BGa2InN4 (space group Cm), external pressure of 5 GPa by GGA-PBEsol -> lattice constant a 11.37 Å, lattice constant b 3.071 Å, lattice constant c 5.371 Å, density 6.325 g/cm³, mean distance to the nearest neighbour 1.762 Å, shortest distance from B to its first shell of neighbours 1.560 Å